Simulation summary

formula	case	functional	remark	lower limit of log10 of the uptake-rate ratio Co(0001)/SiO2 at 150 °C	lower limit of log10 of the uptake-rate ratio Co(0001)/SiO2 at 250 °C	lower limit of log10 of the uptake-rate ratio Co(0001)/SiO2 at 350 °C	upper limit of log10(R_Co(0001)/R_SiO2) for uptake at 150 °C	upper limit of log10(R_Co(0001)/R_SiO2) for uptake at 250 °C	upper limit of log10(R_Co(0001)/R_SiO2) for uptake at 350 °C
bare Co(0001) versus amorphous SiO2 with 4.1 OH per nm²	initial uptake of tricarbonyl(1,3-cyclohexadiene)ruthenium with no inhibitor, precursor at 10 Pa	transition-state theory on r2SCAN+rVV10 (no better than guessing on published processes)	this method missed its lab check on sticking probabilities; first steps on ideal surfaces, not a film's selectivity; one patch of a glass that a learned potential made; the limits are for a further step that takes 1 s or no time; the slab has a lower form; this approach missed its lab check on selectivity; uptake on Co(0001) may be too high; uptake on SiO2 may be too low	4.6	4.8	4.9	12.4	13.5	12.0